Computed values

rev-vdW-DF2 predicts that the dissociation of adsorbed SiH3CH3 into adsorbed CH3 and SiH3 on the Si-terminated NbSi2(10-12) surface precovered with 13.7 silicon atoms per nm² (in-plane cell area 1.53 nm²) (remark: this method missed its lab check on clean surfaces' barriers; the surface itself rearranges; the layer rearranges into a higher form than its reference, and a lower one may exist; the layer has a lower arrangement that the search missed) has a reverse activation barrier from the separately adsorbed products of 2.50 eV.
optB88-vdW//rev-vdW-DF2 gives the reaction Si2H6* → SiH3SiH2* + H* on Si-terminated CoSi2(111) precovered with 3.6 CO per nm² (1.12 nm² cell) (remark: the same calculation in rev-vdW-DF2 missed its lab check on clean surfaces' barriers; an adsorbed state may be short-lived) a reverse activation barrier from the separately adsorbed products of 1.07 eV.
optB88-vdW//rev-vdW-DF2 gives transfer of an H atom from adsorbed Mo((CH3)3CN)2(N(CH3)2)2 to the Mo(110) surface, giving Mo((CH3)3CN)2(CH3NCH2)(N(CH3)2)* + H*, with 14.3 Si atoms per nm² already adsorbed (in-plane cell area 1.75 nm²) (remark: the same calculation in rev-vdW-DF2 missed its lab check on clean surfaces' barriers; the surface itself rearranges; an adsorbed state may be short-lived) a reverse activation barrier from the separately adsorbed products of 2.20 eV.
optB88-vdW//rev-vdW-DF2 gives the reaction CH3* → CH2* + H* on Si-terminated Mo3Si(110) precovered with 7.4 CH3 per nm² (in-plane cell area 1.35 nm²) (remark: the same calculation in rev-vdW-DF2 missed its lab check on clean surfaces' barriers; the layer rearranges into a lower form than its reference; the layer has a lower arrangement that the search missed; the barrier may be too high, as the path starts above the reactants' lowest state) a reverse activation barrier from the separately adsorbed products of 0.66 eV.
r2SCAN+rVV10//rev-vdW-DF2 gives the reaction SiCl* → Cl* + Si* on Si-terminated tetragonal WSi2(112) precovered with 12.1 O per nm² (1.24 nm² cell) (remark: the same calculation in rev-vdW-DF2 missed its lab check on clean surfaces' barriers; the surface itself rearranges; the layer rearranges into a higher form than its reference, and a lower one may exist; the barrier may be far too high, as the path may not begin at the reactant's lowest pose; the saddle has no imaginary mode on a rigid slab; may include a further rebuilding of the surface; the products may have a lower form, or attract) a reverse activation barrier from the separately adsorbed products of 1.22 eV.
rev-vdW-DF2 predicts that SiH3CH3* → CH3* + SiH3* over CsCl-type RuSi(110) terminated by Ru and Si, Si precoverage 14.4 nm⁻² (in-plane cell area 0.97 nm²) (remark: this method missed its lab check on clean surfaces' barriers; the surface itself rearranges; the layer rearranges into a higher form than its reference, and a lower one may exist) has a reverse activation barrier from the separately adsorbed products of 2.45 eV.
RPBE//rev-vdW-DF2 gives the elementary step CH3OH* → CH2OH* + H* on Cl-covered Ir(111) with 7.8 preadsorbed Cl atoms per nm² (in-plane cell area 1.03 nm²) (remark: the layer rearranges into a higher form than its reference, and a lower one may exist; the barrier may be too high, as the path starts above the reactants' lowest state; the search may have missed a lower arrangement of the layer) a reverse activation barrier from the separately adsorbed products of 0.34 eV.
rev-vdW-DF2 predicts that the reaction Si3H8* → SiH3SiH2SiH2* + H* on Ni-terminated δ-Ni2Si(100) (axes b < a < c) precovered with 5.7 CO per nm² (in-plane cell area 1.05 nm²) (remark: this method missed its lab check on clean surfaces' barriers; the layer rearranges into a higher form than its reference, and a lower one may exist) has a reverse activation barrier from the separately adsorbed products of 0.42 eV, an energy of the transition state relative to the gas-phase reactant of -1.39 eV and an energy of the transition state less that on the clean surface, both relative to the gas of 2.09 eV.
r2SCAN+rVV10//rev-vdW-DF2 predicts that the reaction SiH4* + Cl* → SiH3* + HCl* on Si-terminated PtSi(011) (axes b < a < c) precovered with 6.3 Cl per nm² (in-plane cell area 1.58 nm²) (remark: the same calculation in rev-vdW-DF2 missed its lab check on clean surfaces' barriers; the surface itself rearranges; only an estimate, as no saddle converged) has a reverse activation barrier from the separately adsorbed products of 0.88 eV.
RPBE//rev-vdW-DF2 gives Al(CH3)3(ads) → Al(CH3)2(ads) + CH3(ads) on Al-terminated CuAl2(001) (θ phase) precovered with 2.2×10¹⁴ dmap per cm² (1.83 nm² cell, dmap: 1-dimethylamino-2-propoxide) (remark: the surface itself rearranges; the layer rearranges into a higher form than its reference, and a lower one may exist; getting through the layer probably has a higher barrier) a reverse activation barrier from the separately adsorbed products of 0.20 eV.
r2SCAN+rVV10//rev-vdW-DF2 predicts that the reaction CoCl2* → CoCl* + Cl* on Al/Co-terminated CoAl(110) precovered with 14.3 Al per nm² (0.91 nm² cell) (remark: the same calculation in rev-vdW-DF2 missed its lab check on clean surfaces' barriers; the surface itself rearranges; an adsorbed state may be short-lived; the slab's lower magnetic state isn't used; may be off by tenths of an eV, from the treatment of spin) has a reverse activation barrier from the separately adsorbed products of 0.30 eV.
r2SCAN+rVV10//rev-vdW-DF2 gives the reaction CCHC* → CHC* + C* on Rh(211) precovered with 19.7 O per nm² (1.07 nm² cell) (remark: the same calculation in rev-vdW-DF2 missed its lab check on clean surfaces' barriers; the surface itself rearranges; the layer rearranges into a higher form than its reference, and a lower one may exist; an adsorbed state may be short-lived; the energy of spin polarization is rev-vdW-DF2's; may include a further rebuilding of the surface; the slab's lower magnetic state isn't used) a reverse activation barrier from the separately adsorbed products of 1.81 eV.
RPBE//rev-vdW-DF2 predicts that SiH4* dissociation into SiH3* and H* on the Si-terminated (112) surface of tetragonal MoSi2 with 4.8 preadsorbed Cl atoms per nm² (in-plane cell area 1.24 nm²) (remark: the surface itself rearranges; the layer rearranges into a higher form than its reference, and a lower one may exist; the saddle has no imaginary mode on a rigid slab) has a reverse activation barrier from the separately adsorbed products of 0.57 eV.
RPBE//rev-vdW-DF2 gives surface reaction SiH3CH3* → CH3* + SiH3* over Si-terminated C54-phase TiSi2(111) pre-covered by 5.9 I atoms per square nanometre (in-plane cell area 1.36 nm²) (remark: the surface itself rearranges; the layer has a lower arrangement that the search missed; DFT didn't follow the whole path) a reverse activation barrier from the separately adsorbed products of 1.56 eV.
rev-vdW-DF2 gives the dissociation of adsorbed Si2H6 into 2 adsorbed SiH3 on Ru(0001) at an acac precoverage of 1.9 nm⁻² (1.59 nm² cell, acac: acetylacetonate) (remark: this method missed its lab check on clean surfaces' barriers; a bond is so stretched that an adsorbate may be little more than its pieces; the barrier may be too high, as the path starts above the reactants' lowest state; an earlier saddle may be higher) a reverse activation barrier from the separately adsorbed products of 1.07 eV.
RPBE//rev-vdW-DF2 predicts that the reaction Si3H8* → SiH3SiH2SiH2* + H* on Si-terminated IrSi(011) (axes b < a < c) precovered with 4.4 PF3 per nm² (in-plane cell area 1.57 nm²) has a reverse activation barrier from the separately adsorbed products of 1.30 eV and an energy of the transition state relative to the gas-phase reactant of 2.17 eV.
optB88-vdW//rev-vdW-DF2 gives CH2* → CH* + H* on Al/Rh-terminated RhAl(110) with 5.9 preadsorbed Al(CH3) per nm² (in-plane cell area 1.01 nm²) (remark: the same calculation in rev-vdW-DF2 missed its lab check on clean surfaces' barriers; an adsorbed state may be short-lived; the surface itself rearranges; only an estimate, as no saddle converged) a reverse activation barrier from the separately adsorbed products of 0.84 eV.
rev-vdW-DF2 predicts that the elementary step SiH2I2* → SiH2I* + I* on TaSi2(10-12) (Si termination) with N(CH3)2 pre-adsorbed at 3.9 per nm² (in-plane cell area 1.53 nm²) (remark: this method missed its lab check on clean surfaces' barriers; the surface itself rearranges; the layer rearranges into a higher form than its reference, and a lower one may exist; an adsorbed state may be short-lived; only an estimate, as no saddle converged) has a reverse activation barrier from the separately adsorbed products of 1.55 eV.